ThSb, (001) film, about 13 Å thick, with Sn for the outermost Sb
functional: PBEsol
DOS within ~0.2 eV of E_F: 0.740 states/eV per atom

CsCl-type MgPd
functional: LDA (VWN)
DOS within ~0.2 eV of E_F: 0.460 states/eV per atom

WSi2, film with its surfaces parallel to the (101) planes, ~9 Å thick, outermost Si replaced by As
functional: PBEsol
DOS within ~0.2 eV of E_F: 0.273 states/eV per atom

(10-10) trigonal TiMoN2 surface [P-3m1, #164], 7.3-Å-thick slab
functional: LDA
DOS within ~0.2 eV of E_F: 0.570 states/eV per atom

monoclinic CuF2 [P21/c], (010) surface, 11.6 Å film
functional: PBEsol
remark: doubtful
DOS within ~0.2 eV of E_F: 0.816 states/eV per atom

(10-10) hexagonal MnNbC2 surface [P63/mmc, #194], 9.8-Å-thick slab
functional: PBE
remark: doubtful
DOS within ~0.2 eV of E_F: 0.620 states/eV per atom

(010) orthorhombic TaWN2 surface [Pmc21, #26], 17.5-Å-thick slab
functional: PW91
DOS within ~0.2 eV of E_F: 0.418 states/eV per atom

(100) tetragonal Ti2Mo2CN surface [I-4m2, #119], 6.4-Å-thick slab
functional: RPBE
DOS within ~0.2 eV of E_F: 0.835 states/eV per atom